Task: estimate the r2SCAN+U result for nickel(III) oxyhydroxide (#8).
Answer: largest atomic moment 1.01 μB and magnetisation 0.35 T

Q: What does r²SCAN give for Zr₃O₄S₂ (#139)?
A: The net magnetic moment is 0.0 μB per atom.

Task: estimate the PBE result for Li2SbO4 (Imma).
Answer: formation energy -1.5 eV per atom

Q: What does r²SCAN give for Cs₄CoO₂I (#71)?
A: The largest atomic moment is 2.02 μB, the magnetisation is 0.00 T, the size of the spin polarisation at Fermi level is 0.0 % and the lead of parallel spins over the best other order is -22 meV per magnetic atom.